First-principles data

Calculations on WVC2 in Pmm2 (+3.6% shear strain between [001] and [100]) with SCAN yield a near-Fermi-level density of states (DOS, window half-width ≈ 0.2 eV) of 0.726 states/eV per atom and a mean Fermi speed of 2.959 10⁵ m/s. With GGA-PBE, we obtain for Ga2NP in R3m (-2.4% axial strain in the [0001] direction) a calculated band gap of 0.00 eV. Calculations on TiSi5N8 in I-4 with LDA yield a heat of formation of -1.34 eV/atom. With HSE06, we obtain for SnSi4Ge5 in I-4m2 (+3% biaxial strain parallel to (001), zero out-of-plane strain) a calculated band gap of 0.72 eV. With GGA-PBE, we obtain for hcp Mn in P63/mmc a mass per unit volume of 8.526 g/cm³, a mean distance to the closest neighbouring atom of 2.467 Å, a cell length a of 2.480 Å, a length of lattice vector c of 4.019 Å and a ⟨dNN⟩ (Mn site, 12-fold coordination) of 2.473 Å. Measurements on Mn (bcc) find a density of 7.47 g/cm³. Calculations on Sc3AlN4 in Pmmm (under biaxial strain of +1.5% in the (100) plane) with LDA yield a cell volume per atom of 10.5 Å³ per atom. With GGA-PBEsol, we obtain for FeCoB in Fmmm (under biaxial strain of +0.8% in the (100) plane) a near-Fermi-level density of states (DOS, window half-width ≈ 0.2 eV) of 0.807 states/eV per atom, a DOS spin polarization near EF of -16.05 %, a maximum local spin moment of 1.791 μB, an energy relative to the unstrained structure of 1.638 meV atom⁻¹ and an average of the two in-plane principal stresses (tension taken as positive) of 4.038 GPa. With GGA-PBE, we obtain for YSi2NbO8 in I-4m2 a cell volume per atom of 11.3 Å³ per atom.